Computed values

At the r2SCAN+rVV10 level, initially unpassivated silver (111) surface with nitrogen adsorbed to an areal density of 4.6 atoms/nm² (periodic surface cell, 0.86 nm² in area) (remark: a rebuilt layer, which a real surface needn't reach; from a provisional projection) shows an initial-state average ICOHP of the back bonds to Ag left unbroken, for surface Ag that gains 1 added N neighbors of -0.60 eV and a final-state average ICOHP of the unbroken back bonds to Ag of surface Ag atoms having 1 added N neighbors of -0.55 eV.